Computed values

In8SbPAs6 in Cm was studied in r2SCAN+rVV10 (remark: doubtful: it includes the strain energy of another functional's geometry), where its mixing energy relative to In4PAs3 and In4SbAs3 in the Cm structure equals 5.147 meV/atom.